Computed values

- PdNi<sub>3</sub>TiZr<sub>2</sub>As<sub>4</sub> (space group Pm): r2SCAN Pd 4d PDOS per atom integrated over occupied states 9.2, mean energy of the filled palladium 4d states measured from the Fermi level -3.73 eV, As 4s PDOS per atom integrated over occupied states 1.6, mean energy of the filled arsenic 4s states measured from the Fermi level -12.20 eV, As 4p PDOS per atom integrated over occupied states 3.8, mean energy of the filled arsenic 4p states measured from the Fermi level -4.35 eV
- MgSc<sub>5</sub>Sb<sub>6</sub> (space group C2/m): r2SCAN+rVV10 plasma frequency ω<sub>p</sub> 2.78 eV, Fermi-surface rms average of v<sub>F</sub> 6.03 ×10⁵ m/s, ρ·λ 40.3 ×10⁻¹⁶ Ω m², minimum plasma frequency 2.74 eV, ω<sub>p</sub>,max 2.82 eV, electrical resistivity times electron mean free path (ρ·λ) for transport along the best axis 39.8 ×10⁻¹⁶ Ω m²
- Sc6RuPd5 (space group Cmmm): r2SCAN imaginary part of the interband dielectric function at 3 eV 6.6, imaginary part of the interband dielectric function at 5 eV 13
- Sn<sub>5</sub>Ni<sub>5</sub>NbZr<sub>4</sub> (space group R3m): r2SCAN calculated band gap with SOC 0.00 eV
- SnLa<sub>2</sub>SrO<sub>6</sub> (space group R3): r2SCAN ΔH<sub>f</sub> -3.01 eV atom⁻¹
- Co<sub>2</sub>FeY<sub>2</sub> (space group Immm): r2SCAN largest local spin moment inside an integration sphere 2.78 μB
- Sn<sub>3</sub>Pd<sub>12</sub>Fe (space group P4/mmm): r2SCAN avg. Bader charge (Fe) 0.86 e, avg. Bader charge (Pd) -0.29 e, avg. Bader charge (Sn) 0.87 e
- Sr2InO3F (space group P4/nmm): r2SCAN electron density-of-states effective mass 0.38 m0, effective density of states at the conduction band edge at 300 K 5.9e+18 cm^-3, energy separation to the next conduction band 0.54 eV, effective mass of a hole (m*<sub>h</sub>) 0.87 m0, m<sub>h</sub>* (DOS) 2.4 m0, N<sub>v</sub> at 300 K 9.4e+19 cm^-3
- Ba2Pd6AuB (space group R-3m): r2SCAN elastic stiffness C11 132 GPa, elastic stiffness C12 66.2 GPa, elastic stiffness C13 73.8 GPa, elastic stiffness C33 133 GPa, elastic stiffness C44 36.3 GPa, elastic stiffness C14 -11.8 GPa
- In<sub>3</sub>RhMg<sub>3</sub> (space group C2/m): r2SCAN Fermi-level DOS projected onto Rh 4d orbitals (per eV per Rh atom) 0.39, Fermi-level DOS projected onto In 5s orbitals (per eV per In atom) 0.070, Fermi-level DOS projected onto In 5p orbitals (per eV per In atom) 0.38
- NpLi<sub>2</sub>K<sub>2</sub>Se<sub>4</sub> (space group C2/m): r2SCAN+rVV10 shifted to the HSE06 gap n at 589 nm along the indicatrix axis 8° from the crystallographic c axis 2.27, n (λ = 589 nm, E at 26° to b) 2.44, refractive index at 589 nm in a direction 29° from the a axis 2.44
- V<sub>2</sub>NbSi<sub>6</sub> (space group C222): r2SCAN minimum Si–Si interatomic distance 2.45 Å, first-neighbor distance r(V–Si) 2.49 Å, first-neighbor distance r(Nb–Si) 2.58 Å
- MnTa<sub>3</sub>P<sub>6</sub>O<sub>24</sub> (space group P1): r2SCAN+U elastic stiffness C45 -7.1 GPa, elastic stiffness C46 -24.2 GPa, elastic stiffness C56 6.6 GPa
- plutonium diantimonide (space group Cmce): r2SCAN+rVV10 (remark: One compound that might be among its lowest competing phases, Pu2Sb5 (structure by analogy, space group P2_1/m, with 28 atoms in its primitive cell), went uncalculated, so the energy above the hull may be too low) energy above hull (E<sub>hull</sub>) 0.0 meV atom⁻¹
- Sc4Ir3Ga (space group P4/mmm): r2SCAN unscreened Drude plasma energy 3.99 eV, smallest eigenvalue of the unscreened plasma frequency tensor 3.52 eV, lowest plasmon frequency 13.38 eV, localised surface plasmon Q factor (−ε<sub>1</sub>/ε<sub>2</sub>) for 633 nm light 0.52, fraction of incident sunlight absorbed by an opaque specimen 42 %, visible light transmittance of a 10 nm film 42 %
- wadeite-type HfK<sub>2</sub>Si<sub>3</sub>O<sub>9</sub>: r2SCAN shifted to the HSE06 gap RI at 589 nm (polarization ⊥ c) 1.63, real part of the refractive index for E ∥ c at 589 nm 1.65